Computed values

monoclinic V2Al2O7(001) surface (space group C2/c, no. 15), 9.7 Å slab by HSE06 → electron affinity 4.6 eV
monoclinic ordered InP0.75As0.25 (space group Pm, no. 6), neutral In monovacancy (V_In) (site 8 of 8), 32-atom cell, chemical potentials of the pure elements by LDA (remark: doubtful: it includes the strain energy of another functional's geometry) → E_f 3.9 eV
Ga5P3Se3 (space group Pm), As substituting for Se (2-fold site), 1 in 9 by vdW-DF3-opt1 (remark: doubtful: it includes the strain energy of another functional's geometry) → substitution energy E_sub 1.4 eV
K2PbSSe (space group P21/m), (010) surface, 8.6 Å film by optB88-vdW → electron affinity 1.4 eV
cubic Zn3PbS4 (space group P-43m, no. 215) by r2SCAN → lattice parameter a 5.693 angstrom
cubic CeSb(110) surface (space group Fm-3m, no. 225), 13.3 Å slab by PBEsol → E_surf 1.1 J/m^2
orthorhombic SnAu4Ag4 (space group Imm2, no. 44) by SCAN (remark: doubtful: it includes the strain energy of another functional's geometry) → heat of formation -0.1 eV atom⁻¹
rhombohedral Cr2VScO6 (space group R3, no. 146), Zn replacing Cr (Zn_Cr) (site 1 of 2), 1/8 substitution by r²SCAN+rVV10 (remark: doubtful: it includes the strain energy of another functional's geometry) → substitution energy E_sub 1.3 eV
rhombohedral SnRu2Cr (space group R-3m, no. 166), Fe replacing Cr (Fe_Cr), 1/8 substitution by r2SCAN (remark: doubtful: the average over energy may be far from the value at the Fermi level itself, and can even change the other way) → DOS near EF (about ±0.4 eV) 0.281 states/eV per atom
cubic InCuCoSc(110) surface (space group F-43m, no. 216), 8.8 Å slab by N12 (remark: doubtful: it includes the strain energy of another functional's geometry) → E_surf 1.4 J/m^2
Ba3SiO5 (space group I4/mcm), Li substituting for Si, 1 in 4 by r²SCAN+D3(BJ)-ATM (remark: doubtful: the cell isn't fully relaxed) → total magnetic moment per cell 3 μ_B, largest single-site spin moment (m_max) 0.457 μ_B
trigonal VZr2Hf2S10 (space group P3m1, no. 156) by PBEsol+DMFT → max. long-lived d moment (PM state) 1.056 μ_B, maximum instantaneous local moment of a d shell 1.923 μ_B
tetragonal Hf3Te2 (space group I4/mmm, no. 139), Ir replacing Hf (Ir_Hf) (10-fold site), 1/15 substitution by optB88-vdW → DOS near EF (about ±0.4 eV) 0.561 states/eV per atom
rhombohedral Sn2NbS6 (space group R-3, no. 148), nanosheet, layer count 1 by rVV10 → theoretical electronic band gap 0.0 eV
trigonal Al8Sc3La (space group P3m1, no. 156) by PBEsol → DOS near EF (about ±0.4 eV) 0.588 states/eV per atom
HfSnS3Te (space group Cm), neutral S-on-Te antisite (next to 3 Hf), 24-atom cell by rev-vdW-DF2 → DOS near EF (about ±0.4 eV) 0.092 states/eV per atom
tetragonal AuCuBa2O4 (space group P4/mmm, no. 123), neutral Cu self-interstitial (Cu_i), supercell of 32 atoms by BEEF-vdW (remark: doubtful) → total magnetic moment per cell 0.001 μ_B
orthorhombic ordered Hf1.5Ti1.5Al0.75In0.25 (space group Fmm2, no. 42) by r2SCAN → avg. distance from In to its 12 NNs 3.009 angstrom
L12 Co3Ti (space group Pm-3m, no. 221) by PBEsol (remark: doubtful: the cells may be in different spin or electronic states, so their differences needn't come from the stated change) → spin polarization P close to the Fermi level -13.68 %, largest single-site spin moment (m_max) 0.265 μ_B
MgNiZn11 (space group P-1), Co substituting for Zn (next to 10 Zn), 1 in 22 by BEEF-vdW (remark: doubtful) → substitution energy E_sub -0.5 eV
hexagonal InCu3(0001) surface (space group P63/mmc, no. 194), 6.4 Å slab by MS-PBEl → theoretical electronic band gap 0.0 eV
Sr2Ag3ZnAl4 (space group C222), Li substituting for Ag (4-fold site), 1 in 9 by r2SCAN → substitution energy E_sub 0.4 eV
tetragonal AlNiNO (space group P4/nmm, no. 129) by r2SCAN → lattice parameter a 3.587 angstrom, unit-cell edge length c 6.447 angstrom, ρ_calc 4.632 g/cc, average nearest-neighbor distance ⟨dNN⟩ 1.871 angstrom, shortest interatomic distance 1.815 angstrom
monoclinic SnI2O6F2 (space group P21, no. 4), neutral F monovacancy (V_F) (site 2 of 2), 44-atom cell, chemical potentials of the pure elements by vdW-DF-cx (remark: doubtful: it includes the strain energy of another functional's geometry) → E_f 4.1 eV
hexagonal Al5NiLa3 (space group P-62m, no. 189), Sn replacing Al (Sn_Al) (6-fold site), 6.67% Sn substitution by PBEsol → DOS near EF (about ±0.4 eV) 0.671 states/eV per atom
tetragonal Cu3Ag4(100) surface (space group I4mm, no. 107), 5.6 Å slab by r2SCAN (remark: doubtful: the cells may differ in a second way, such as a distortion that only some of them made, so their differences needn't come from the stated change) → DOS near EF (about ±0.2 eV) 0.296 states/eV per atom
orthorhombic InAu5Pd6 (space group Immm, no. 71) by PBEsol → average volume per atom 16 Å³ per atom
YZnPS (space group R-3m) by rVV10 → electron effective mass 0.16 m_e
tetragonal Sc4SbTe3(100) surface (space group I4/mmm, no. 139), 5.8 Å slab by HSE06 → theoretical electronic band gap 0.0 eV
tetragonal Ru2LaGe2 (space group I4/mmm, no. 139) by r²SCAN+SOC → DOS near EF (about ±0.2 eV) 0.413 states/eV per atom
Fe2Rh5AuAl4 (space group I4/mmm) by PBEsol → heat of formation -0.6 eV atom⁻¹
tetragonal Al3V4(100) surface (space group I4/mmm, no. 139), 6.2 Å slab by PBEsol → E_surf 2.5 J/m^2